Calculated properties

compound, space group, theory, heat capacity per unit mass at constant volume and 298 K [kJ/(kg K)]
B2 rubidium chloride, -, r²SCAN+rVV10, 0.404
orthorhombic YMgScSe₄, "Imma, No. 74", r²SCAN+rVV10, 0.347